the fcc Rh(100)/tetragonal Zr3Ge(100) interface, lattice match 2 was studied in r²SCAN+rVV10, where its work of separation equals 5.23 J/m², its shortest distance across equals 2.44 Å and its contact potential equals 1.36 eV.

Within r²SCAN+rVV10, Cr3Ta2Ge (space group R-3m) is found to have a work of adhesion to sapphire(0001) by r2SCAN+rVV10 of 3.86 J/m² and a wetting ratio with sapphire(0001) by r2SCAN+rVV10 of 0.55.

Within an optimally tuned hybrid (PBE-based), NH4NaLi2Lu3Be2F17 (space group R3) is found to have a tuned share of exact exchange at short range of 46.0 % and a spread of the Wannier function that it's tuned on of 0.59 Å².

Within r²SCAN+rVV10 with HSE06 band edges, orthorhombic Ir2Si(010)/cubic SrO(100) (remark: this method failed a lab check: a barrier's change between two metals on one substrate) is found to have an electron barrier of 2.07 eV and a hole barrier of 2.70 eV.

a stack of two FeGa2S4 monolayers was studied in r²SCAN+rVV10 (remark: this method failed a lab check: work of separation), where its work of separation equals 0.263 J/m².

Within r²SCAN+rVV10 with HSE06 band edges, fcc Al(111)/hexagonal Sc2O2S(0001) (remark: this method failed a lab check: a barrier's change between two metals on one substrate) is found to have an electron barrier of 0.424 eV and a hole barrier of 2.82 eV.

the trigonal AgScSe2(10-12)/orthorhombic CsCuO(110) interface was studied in r²SCAN+rVV10 with HSE06 band edges, where its valence offset (film less substrate) equals -0.737 eV and its conduction offset (film less substrate) equals -1.57 eV.

the trigonal MgI2(0001)/enargite Cu3AsS4(010) interface was studied in r²SCAN+rVV10 with HSE06 band edges, where its valence offset (film less substrate) equals -1.21 eV and its conduction offset (film less substrate) equals 1.96 eV.

the AlxGa1−xAs (x = 0.1875)/GaAs1−xSbx (x = 0.3125) heterojunction, coherently strained to (001)-oriented GaAs was studied in HSE06 + SOC, where its electron barrier from the first layer into the second equals -0.0438 eV, its hole barrier from the first layer into the second equals -0.582 eV, its theoretical first layer's gap equals 1.53 eV and its theoretical second layer's gap equals 0.909 eV.

Within r2SCAN, Sc2YB6 (space group P6/mmm) is found to have a volume of 10.7 Å³/atom.

Within r²SCAN+rVV10, the rock-salt MgO(100)/tetragonal InGaSb2(001) [zincblende (100)] interface is found to have a work of separation of 0.429 J/m², a shortest distance across of 1.97 Å and an interface dipole of -1.16 eV.

Within r²SCAN+rVV10, the cubic Ge(110)/monoclinic Ga2Se3(010) interface is found to have a work of separation of 1.42 J/m², a shortest distance across of 2.41 Å and an interface dipole of 0.564 eV.

V(110) on LaAlO3(11−20) (rhombohedral perovskite structure) was studied in r²SCAN+rVV10 with HSE06 band edges, where its electron barrier equals 1.21 eV.

Within r²SCAN+rVV10, the cubic CaSe(100)/orthorhombic Ag2GeS3(110) interface is found to have a work of separation of 0.541 J/m², a shortest distance across of 2.50 Å and an interface dipole of -1.66 eV.

a Ba/HfO2 stack was studied in r2SCAN (remark: a learned potential made the glass), where its work function of the parted electrode equals 2.31 eV.

a MgRu/Al2O3 stack was studied in r²SCAN with HSE06 band edges (remark: a learned potential made the glass; doubtful), where its hole barrier equals 4.96 eV.